First-principles data

Within PBEsol, NiAs-type MgS is found to have a relative energy vs. the sphalerite-type polymorph of -50.80 meV atom⁻¹.